Calculated properties

crystal, space group, theory, ε_inf, lowest zone-center optical phonon frequency [cm⁻¹], highest Γ-point phonon frequency including LO–TO splitting [cm⁻¹]
Li2TiO3, C2/m, DFT-HSE06, 4.06, 75, 793